compound	space group	system	functional	result
Ti2Ni2GaSb	I-42d, #122	N_Sb	HSE06	transition level above valence band (0/-1) 0.30 eV; transition level below conduction band (0/-1) 0.41 eV
FeAuZn	P4/nmm	197Au Mössbauer spectrum	r2SCAN	quadrupole splitting (Au) -0.29 mm/s; field gradient Vzz (Au) -2.71 ×10²¹ V/m²; field gradient's asymmetry (Au) 0.00
Zn4MnSe5	Cm	-	r2SCAN	rms displacement along one axis at 298 K (Zn) 0.117 Å; rms displacement along one axis at 298 K (Mn) 0.119 Å; rms displacement along one axis at 298 K (Se) 0.102 Å
FePd9Al2	P4/mmm, #123	-	r²SCAN + spin-orbit coupling	orbital moments (spins along c, Fe) 0.057 μB; orbital moments (spins along a, Fe) 0.057 μB
Li2CeScSe4	P2/m, #10	-	r²SCAN shifted to the HSE06 gap	computed onset above band gap 0.14 eV; onset of direct absorption at 10 per μm 4.52 eV; direct absorption at 589 nm 0.00 per μm; efficiency of an ideal solar cell 0.5 μm thick by direct absorption 12.8 %
WPd6Al	P4/mmm	-	r²SCAN + spin-orbit coupling	magnetic anisotropy constant -2.55 MJ/m³; magnetic anisotropy energy -1.9 meV per magnetic atom
Mn2Fe	I4/mmm	-	r²SCAN + spin-orbit coupling	magnetic anisotropy constant -3.03 MJ/m³; magnetic anisotropy energy -0.26 meV per magnetic atom
Cr2CoIr	P4/mmm, #123	-	r²SCAN + spin-orbit coupling	magnetic anisotropy constant 2.54 MJ/m³; magnetic anisotropy energy 0.27 meV per magnetic atom; magnetic anisotropy field 27 T; magnetic hardness parameter 7.51; bound on the energy product 11 kJ/m³